First-principles data

Compound & System & Theory & Remark & Result \\
\hline
a-GaZnO (Ga:Zn = 2:1) & Ga atom (with a share of the trapped electrons; neighbours O at 1.88, 1.90 and 1.93 Å; nearest metal Ga at 2.59 Å; 1.49 Å from the defect) at an O vacancy with one H 2.8 Å away (charge -1; as H on metal; the missing O was bonded to 2 Ga and 1 Zn; the metals nearest to the vacant site are Ga at 1.5 Å, Ga at 1.5 Å, Zn at 2.6 Å, Ga at 3.5 Å and Zn at 3.5 Å) & LAK on r2SCAN geometries & such values missed their lab check; a learned potential made the glass; metals trap two of the electrons & gallium-71 quadrupolar coupling C_Q -20.0 MHz; asymmetry parameter of the nuclear quadrupole interaction 0.51 \\
a-InGaO (In:Ga = 1:5) & Ga atom (bonded to 5 O at 1.90 to 1.98 Å), pristine, quenched model 5 & HSE06 on r2SCAN geometries & such values missed their lab check; a learned potential made the glass & gallium-71 quadrupolar coupling C_Q -12.3 MHz \\
amorphous In-Ga-Zn-O (In:Ga:Zn = 1:3:6) & Ga atom (bonded to 4 O; 3.15 Å from the defect) at an O vacancy with one H 3.7 Å away (charge -1; as H on metal; the missing O was bonded to 1 Ga and 3 Zn; the metals nearest to the vacant site are Ga at 1.3 Å, Ga at 1.7 Å, Zn at 2.3 Å, Zn at 3.3 Å and Zn at 3.4 Å) & LAK on r2SCAN geometries & such values missed their lab check; a learned potential made the glass; metals trap two of the electrons, and in HSE06 such forms are almost never as stable as charge +1 & gallium-71 quadrupolar coupling C_Q 15.6 MHz \\
amorphous In-Ga-Zn-O (In:Ga:Zn = 3:2:1) & Ga atom (bonded to 5 O at 1.82 to 2.06 Å), pristine, quenched model 4 & r2SCAN & such values missed their lab check; a learned potential made the glass & gallium-71 quadrupolar coupling C_Q -14.0 MHz; asymmetry parameter of the nuclear quadrupole interaction 0.69 \\